Computed values

tungstenite (tungsten(IV) sulfide) (P6$_3$/mmc), -1.5% biaxial strain parallel to (0001)
functional: GW (G0W0@PBE)
calculated bandgap: 1.52 eV
measured: unstrained WS2 (P63/mmc): band gap = 1.35 eV (indirect)